Simulation summary

| compound | symmetry | case | theory | remark | result | experimental value |
|---|---|---|---|---|---|---|
| C₁₈H₁₀F₂N₂O₄ | P-1, triclinic | P = 1 GPa | rVV10 | - | N(E) within ~0.4 eV of E_F 0.086 states/eV per atom | - |
| CsLiTeBr4Cl2 | C2 | at 8 GPa | optB88-vdW | doubtful | electron band mass 1.13 m0 | - |
| Al₃Ga₅Se₇Te | P3m1, trigonal | -0.75% equibiaxial strain in (0001) | LC-ωPBE | - | calculated minimum direct band gap 5.910 eV | - |
| In₃Ni₁₂Sn | P4/mmm, tetragonal | - | DFT (PBEsol) | - | lowest optical-branch frequency at the BZ center (negative for an imaginary mode) 69.65 1/cm | - |
| β-BiI | - | - | r2SCAN+D3(BJ) | - | formation energy -0.5 eV/atom | formation enthalpy = -13.33 kcal/mol (298 K) |
| MnNaO₄Sn | Cmcm, orthorhombic | - | PBE+U | - | length of lattice vector a 5.822 Å; b-axis lattice constant 9.278 Å; unit-cell parameter c 6.824 Å | - |
| MgNa₂S₃SeZr | C2/m, monoclinic | C2/m atomic arrangement with 44% mixed pairs | BEEF-vdW | doubtful: it includes the strain energy of another functional's geometry | relative energy vs. Pm ordering 0.198 meV/atom | - |
| Au₂Zr₃ | I4/mmm, tetragonal | - | PET-MAD-S 1.6 (machine-learned potential) | - | bulk modulus K 102 GPa | - |
| Co₄Ge₃Hf | I4/mmm, tetragonal | - | AM05 | - | N(E) within ~0.2 eV of E_F 0.607 states/eV per atom; spin polarization around the Fermi energy -3.63 %; highest spin moment of any atom 0.424 Bohr magnetons | - |
| C₂₆H₁₀N₄ | P-1, triclinic | P = 8 GPa | r2SCAN50 | doubtful: the k-mesh, or the interpolation on it, may be too coarse | calculated minimum direct band gap 2.257 eV | - |
| Ge₂Pt₂Zn | P-3m1, trigonal | P = 8 GPa | r2SCAN+SOC | - | mean atomic volume 16 Å³ per atom | - |
| Bi₃Sb₂ScTe₉ | P3m1, trigonal | [11-20] axis strained uniaxially by -0.5% | r2SCAN+D3(BJ) | - | mean atomic volume 33 Å³ per atom | - |